Computed values

Formula & Theory & Remark & Result \\
\hline
tungsten(110) (Im-3m) deposited on tantalum digermanide (10-10) (P6$_{2}$22) & r2SCAN+rVV10 & - & work of separation 4.21 J/m^2; minimum interfacial distance 2.55 Å; contact potential across the interface 0.822 eV \\
gallium(111) (Cmce) deposited on NaScO$_{2}$(10-14) (R-3m) & r2SCAN+rVV10 & this method failed a lab check: work of separation & work of separation 0.786 J/m^2 \\
titanium nitride (100) (Fm-3m) deposited on potassium fluoride (100) (Fm-3m) & r2SCAN+rVV10 & this method failed a lab check: work of separation & work of separation 0.354 J/m^2 \\
ruthenium dioxide (100) (P4$_{2}$/mnm) deposited on Ta$_{2}$GaC(0001) (P6$_{3}$/mmc), lattice match 2 & r2SCAN+rVV10 & - & work of separation 5.24 J/m^2; minimum interfacial distance 1.92 Å; contact potential across the interface 0.719 eV \\
silica(10-10) (P3$_{2}$21) deposited on boron nitride (110) (F-43m) & r2SCAN+rVV10 & - & work of separation 2.05 J/m^2; minimum interfacial distance 1.40 Å; interface dipole potential 0.0617 eV \\
germanium selenide (001) (Pnma) deposited on GST124(0001) (R-3m) & r2SCAN+rVV10 & - & work of separation 0.258 J/m^2; minimum interfacial distance 3.22 Å; interface dipole potential 0.121 eV \\
beryllium oxide (11-20) (P6$_{3}$mc) deposited on cesium oxide (0001) (R-3m) & r2SCAN+rVV10 & - & work of separation 0.230 J/m^2; minimum interfacial distance 3.33 Å; interface dipole potential 0.288 eV \\
P63/mmc Dy(0001) on Pm-3m YMg(111) & r2SCAN+rVV10 & - & work of separation 2.05 J/m^2; minimum interfacial distance 3.12 Å; contact potential across the interface 0.593 eV \\
tantalum monoboride (010) (Cmcm) deposited on zirconium nitride (100) (Fm-3m) & r2SCAN+rVV10 & - & work of separation 6.16 J/m^2; minimum interfacial distance 2.18 Å; contact potential across the interface 2.10 eV \\
Fm-3m NaCl(100) on Pbam PbZrO3(100) & r2SCAN+rVV10 & - & work of separation 0.526 J/m^2; minimum interfacial distance 2.24 Å; interface dipole potential -0.0684 eV \\
hafnium(0001)/anti-rutile-structured dititanium nitride (111) interface & r2SCAN+rVV10 & - & work of separation 3.55 J/m^2; W$_{ad}$ (capped at 2γ_metal) 3.55 J/m^2; contact angle θ 50.4 degrees; interface distance d$_{int}$ 2.28 Å \\
magnesium(10-10) (P6$_{3}$/mmc) deposited on aluminum nitride (10-10) (P6$_{3}$mc), lattice match 3 & r2SCAN+rVV10 & this method failed a lab check: work of separation & work of separation 1.65 J/m^2 \\
hafnium nitride (100) (Fm-3m) deposited on aluminum nitride (10-10) (P6$_{3}$mc) & r2SCAN+rVV10 & this method failed a lab check: work of separation & work of separation 1.94 J/m^2 \\
barium fluoride (110) (Fm-3m) deposited on carbon(110) (Fd-3m), lattice match 2 & r2SCAN+rVV10 & - & work of separation 0.312 J/m^2; minimum interfacial distance 2.95 Å; interface dipole potential -0.393 eV \\
Fd-3m ZnAl2O4(100) on C2/m Al2O3(100) & r2SCAN+rVV10 & - & work of separation 1.33 J/m^2; minimum interfacial distance 1.80 Å; interface dipole potential -0.910 eV \\
HZO(001) (P2$_{1}$) [ferroelectric hafnia (100)] deposited on SrSi$_{6}$N$_{8}$(010) (Imm2) & r2SCAN+rVV10 & - & work of separation 2.84 J/m^2; minimum interfacial distance 1.65 Å; interface dipole potential -0.0973 eV \\
cobalt monoboride (001) (Pnma) deposited on tungsten trioxide (001) (P4/nmm) & r2SCAN+rVV10 & this method failed a lab check: work of separation & work of separation 1.14 J/m^2 \\
gold(111) (Fm-3m) deposited on zinc selenide (111)B (F-43m), lattice match 4 & r2SCAN+rVV10 & this method failed a lab check: work of separation & work of separation 1.07 J/m^2 \\
boron phosphide (110) (F-43m) deposited on thulium oxyiodide (001) (P4/nmm) & r2SCAN+rVV10 & - & work of separation 0.211 J/m^2; minimum interfacial distance 3.77 Å; interface dipole potential 0.0993 eV \\
tin diselenide (0001) (P-3m1) deposited on cadmium chloride (0001) (R-3m) & r2SCAN+rVV10 & - & work of separation 0.232 J/m^2; minimum interfacial distance 3.80 Å; interface dipole potential 0.0419 eV \\
barium fluoride (111) (Fm-3m) deposited on barium aluminate (0001) (P6$_{3}$22) & r2SCAN+rVV10 & - & work of separation 1.29 J/m^2; minimum interfacial distance 1.79 Å; interface dipole potential -0.426 eV \\
bilayer Ta2Te & r2SCAN+rVV10 & this method failed a lab check: work of separation & work of separation 0.526 J/m^2 \\
potassium tantalate (110) (Pm-3m) deposited on indium nitride (11-20) (P6$_{3}$mc) & r2SCAN+rVV10 & - & work of separation 1.27 J/m^2; minimum interfacial distance 2.09 Å; interface dipole potential 0.316 eV \\
C2/c LuNbO4(010) on I-42d CaGeN2(110) & r2SCAN+rVV10 & - & work of separation 1.23 J/m^2; minimum interfacial distance 2.12 Å; interface dipole potential 0.954 eV \\